Simulation summary

[GFN1-xTB (tight binding)] tetragonal Ga2 In1 N3 (I-4m2): average volume per atom = 14.2 Å³ per atom